Calculated properties

At the LDA level, YAl3O6 (R3) shows a ΔHf of -3.48 eV per atom.